First-principles data

| formula | case | functional | remark | result |
|---|---|---|---|---|
| w-AlN:Sc with Sc at 8.33% of cation sites | (0001) thin film, in-plane biaxial strain +2%, one Al<sub>44</sub>Sc<sub>4</sub>N<sub>48</sub> quasirandom supercell, homogeneous ferroelectric switching along the path through the planar h-BN-like configuration | LDA | - | spontaneous polarization (half the charge switched along c) 118.9 μC/cm² |
| Sc-substituted wurtzite AlN (33.3% of all cation sites) with neighboring c-plane cation layers filled one by one | σ = 0, Al<sub>32</sub>Sc<sub>16</sub>N<sub>48</sub> cell, uniform +P → layered hexagonal → −P switching | r²SCAN+rVV10 | - | spontaneous polarization (half the charge switched along c) 119.3 μC/cm²; mean travel of the anions relative to the cations 1.187 Å; effective charge of an anion over its travel -2.92 e |
| w-AlN:Gd with Gd at 8.33% of cation sites | (0001) thin film, in-plane biaxial strain +2%, one Al<sub>44</sub>Gd<sub>4</sub>N<sub>48</sub> quasirandom supercell, homogeneous ferroelectric switching along the path through the planar h-BN-like configuration | LDA | - | spontaneous polarization (half the charge switched along c) 117.6 μC/cm² |
| wurtzite GaN with Sc on 50% of the cation sites | stress-free, one quasi-random Ga24Sc24N48 cell, uniform polarization reversal through the layered hexagonal structure | PBEsol | - | spontaneous polarization (half the charge switched along c) 101.3 μC/cm² |
| w-Al<sub>0.67</sub>Sc<sub>0.33</sub>N:Gd with Gd at 16.7% of cation sites | stress-free, one Al<sub>24</sub>Sc<sub>16</sub>Gd<sub>8</sub>N<sub>48</sub> SQS, homogeneous ferroelectric reversal along the path through the layered-hexagonal nonpolar reference | LDA | - | spontaneous polarization (half the charge switched along c) 89.7 μC/cm² |
| w-GaN:Sc with Sc at 8.33% of cation sites | (0001) thin film, in-plane biaxial strain +2%, one Ga<sub>44</sub>Sc<sub>4</sub>N<sub>48</sub> quasirandom supercell, homogeneous ferroelectric switching along the path through the planar h-BN-like configuration | r²SCAN+rVV10 | - | spontaneous polarization (half the charge switched along c) 122.4 μC/cm²; mean travel of the anions relative to the cations 1.188 Å; effective charge of an anion over its travel -3.05 e |
| wurtzite Al0.67Sc0.33N with B on 16.7% of the cation sites | (0001) film at -1% biaxial strain, one quasi-random Al24Sc16B8N48 cell, uniform polarization reversal through the layered hexagonal structure | r²SCAN+rVV10 | - | spontaneous polarization (half the charge switched along c) 108.2 μC/cm²; mean travel of the anions relative to the cations 0.979 Å; effective charge of an anion over its travel -2.97 e |
| w-ZnO:Mg with Mg at 66.7% of cation sites | (0001) thin film, in-plane biaxial strain +1%, one Mg<sub>32</sub>Zn<sub>16</sub>O<sub>48</sub> quasirandom supercell, homogeneous ferroelectric switching along the path through the planar h-BN-like configuration | PBEsol | - | spontaneous polarization (half the charge switched along c) 73.0 μC/cm² |
| w-Ga<sub>0.75</sub>Sc<sub>0.25</sub>N:Al with Al at 8.33% of cation sites | stress-free, one Ga<sub>32</sub>Sc<sub>12</sub>Al<sub>4</sub>N<sub>48</sub> SQS, homogeneous ferroelectric reversal along the path through the layered-hexagonal nonpolar reference | PBEsol | - | spontaneous polarization (half the charge switched along c) 121.1 μC/cm² |
| wurtzite AlN with Sc on 16.7% of the cation sites, with the dopants filling adjacent basal planes in turn | stress-free, Al40Sc8N48 cell, uniform polarization reversal through the layered hexagonal structure | PBEsol | - | spontaneous polarization (half the charge switched along c) 125.7 μC/cm² |
| w-GaN:Sc with Sc at 33.3% of cation sites | (0001) thin film, in-plane biaxial strain 0%, one Ga<sub>32</sub>Sc<sub>16</sub>N<sub>48</sub> quasirandom supercell, homogeneous ferroelectric switching along the path through the planar h-BN-like configuration | r2SCAN | - | spontaneous polarization (half the charge switched along c) 116.6 μC/cm² |
| w-Al<sub>0.75</sub>Sc<sub>0.25</sub>N:Ga with Ga at 8.33% of cation sites | (0001) thin film, in-plane biaxial strain +3%, one Al<sub>32</sub>Sc<sub>12</sub>Ga<sub>4</sub>N<sub>48</sub> quasirandom supercell, homogeneous ferroelectric switching along the path through the planar h-BN-like configuration | PBEsol | - | spontaneous polarization (half the charge switched along c) 96.0 μC/cm² |
| w-AlN:Sc with Sc at 41.7% of cation sites | (0001) thin film, in-plane biaxial strain 0%, one Al<sub>28</sub>Sc<sub>20</sub>N<sub>48</sub> quasirandom supercell, homogeneous ferroelectric switching along the path through the planar h-BN-like configuration | r²SCAN+rVV10 | - | spontaneous polarization (half the charge switched along c) 102.4 μC/cm²; mean travel of the anions relative to the cations 0.988 Å; effective charge of an anion over its travel -3.05 e |
| w-GaN:Sc with Sc at 41.7% of cation sites | (0001) thin film, in-plane biaxial strain -2%, one Ga<sub>28</sub>Sc<sub>20</sub>N<sub>48</sub> quasirandom supercell, homogeneous ferroelectric switching along the path through the planar h-BN-like configuration | r2SCAN | - | spontaneous polarization (half the charge switched along c) 122.3 μC/cm² |
| P6_3mc GaN | (0001) film, +1% biaxial strain, homogeneous polarization switching via the h-BN-like structure | LDA | - | spontaneous polarization (half the charge switched along c) 132.6 μC/cm² |
| w-Al<sub>0.75</sub>Sc<sub>0.25</sub>N:Y with Y at 4.17% of cation sites | stress-free, one Al<sub>34</sub>Sc<sub>12</sub>Y<sub>2</sub>N<sub>48</sub> SQS, homogeneous ferroelectric reversal along the path through the layered-hexagonal nonpolar reference | r²SCAN+rVV10 | - | spontaneous polarization (half the charge switched along c) 113.7 μC/cm²; mean travel of the anions relative to the cations 1.088 Å; effective charge of an anion over its travel -3.00 e |
| columnar-ordered Y-substituted wurtzite AlN (Y on 8.33% of cation sites, filled columns parallel to the c axis) | σ = 0, Al<sub>44</sub>Y<sub>4</sub>N<sub>48</sub> cell, uniform +P → layered hexagonal → −P switching | r²SCAN+rVV10 | - | spontaneous polarization (half the charge switched along c) 127.7 μC/cm²; mean travel of the anions relative to the cations 1.169 Å; effective charge of an anion over its travel -2.97 e |
| wurtzite Ga0.75Sc0.25N with B on 12.5% of the cation sites | stress-free, one quasi-random Ga30Sc12B6N48 cell, uniform polarization reversal through the layered hexagonal structure | PBEsol | - | spontaneous polarization (half the charge switched along c) 122.5 μC/cm² |
| polar orthorhombic (Pca21) HfO2 | (101) film at +2% biaxial strain, uniform polarization reversal with the polar and spacer layers swapping roles | LDA | not checked against measurements | spontaneous polarization (half the charge switched along c) 51.9 μC/cm² |
| wurtzite Zn0.67Mg0.33O with Y on 8.33% of the cation sites and compensating vacancies on 4.17% of the cation sites | stress-free, one quasi-random Zn26Mg16Y4O48 cell, uniform polarization reversal through the layered hexagonal structure | PBEsol | includes an atom's hop to another site | spontaneous polarization (half the charge switched along c) 78.6 μC/cm² |
| Mg-substituted wurtzite ZnO (50% of all cation sites) with neighboring c-plane cation layers filled one by one | σ = 0, Zn<sub>24</sub>Mg<sub>24</sub>O<sub>48</sub> cell, uniform +P → layered hexagonal → −P switching | r2SCAN | - | spontaneous polarization (half the charge switched along c) 79.8 μC/cm² |
| wurtzite Al0.67Sc0.33N with Y on 8.33% of the cation sites | (0001) film at 0% biaxial strain, one quasi-random Al28Sc16Y4N48 cell, uniform polarization reversal through the layered hexagonal structure | r2SCAN | - | spontaneous polarization (half the charge switched along c) 102.5 μC/cm² |
| w-Al<sub>0.75</sub>Sc<sub>0.25</sub>N:Ga with Ga at 16.7% of cation sites | (0001) thin film, in-plane biaxial strain 0%, one Al<sub>28</sub>Sc<sub>12</sub>Ga<sub>8</sub>N<sub>48</sub> quasirandom supercell, homogeneous ferroelectric switching along the path through the planar h-BN-like configuration | r²SCAN+rVV10 | - | spontaneous polarization (half the charge switched along c) 119.2 μC/cm²; mean travel of the anions relative to the cations 1.130 Å; effective charge of an anion over its travel -3.00 e |
| w-Al<sub>0.75</sub>Sc<sub>0.25</sub>N:B with B at 8.33% of cation sites | (0001) thin film, in-plane biaxial strain 0%, one Al<sub>32</sub>Sc<sub>12</sub>B<sub>4</sub>N<sub>48</sub> quasirandom supercell, homogeneous ferroelectric switching along the path through the planar h-BN-like configuration | PBEsol | - | spontaneous polarization (half the charge switched along c) 121.0 μC/cm² |
| w-GaN:Sc with Sc at 50% of cation sites | (0001) thin film, in-plane biaxial strain -1%, one Ga<sub>24</sub>Sc<sub>24</sub>N<sub>48</sub> quasirandom supercell, homogeneous ferroelectric switching along the path through the planar h-BN-like configuration | r2SCAN | - | spontaneous polarization (half the charge switched along c) 109.6 μC/cm² |
| w-GaN:B with B at 4.17% of cation sites | (0001) thin film, in-plane biaxial strain -1%, one Ga<sub>46</sub>B<sub>2</sub>N<sub>48</sub> quasirandom supercell, homogeneous ferroelectric switching along the path through the planar h-BN-like configuration | r²SCAN+rVV10 | - | spontaneous polarization (half the charge switched along c) 140.6 μC/cm²; mean travel of the anions relative to the cations 1.299 Å; effective charge of an anion over its travel -2.94 e |
| w-GaN:B with B at 8.33% of cation sites | (0001) thin film, in-plane biaxial strain -2%, one Ga<sub>44</sub>B<sub>4</sub>N<sub>48</sub> quasirandom supercell, homogeneous ferroelectric switching along the path through the planar h-BN-like configuration | r2SCAN | - | spontaneous polarization (half the charge switched along c) 145.4 μC/cm² |
| wurtzite Al0.75Sc0.25N with compensating vacancies on 4.17% of the cation sites and compensating vacancies on 4.17% of the N sites | stress-free, one quasi-random Al34Sc12N46 cell, uniform polarization reversal through the layered hexagonal structure | r²SCAN+rVV10 | - | spontaneous polarization (half the charge switched along c) 94.7 μC/cm²; mean travel of the anions relative to the cations 0.918 Å; effective charge of an anion over its travel -3.03 e |
| wurtzite AlN with Y on 16.7% of the cation sites | (0001) film at +1% biaxial strain, one quasi-random Al40Y8N48 cell, uniform polarization reversal through the layered hexagonal structure | r²SCAN+rVV10 | - | spontaneous polarization (half the charge switched along c) 114.9 μC/cm²; mean travel of the anions relative to the cations 1.101 Å; effective charge of an anion over its travel -3.01 e |
| w-AlN:Gd with Gd at 16.7% of cation sites | (0001) thin film, in-plane biaxial strain -2%, one Al<sub>40</sub>Gd<sub>8</sub>N<sub>48</sub> quasirandom supercell, homogeneous ferroelectric switching along the path through the planar h-BN-like configuration | PBEsol | - | spontaneous polarization (half the charge switched along c) 130.7 μC/cm² |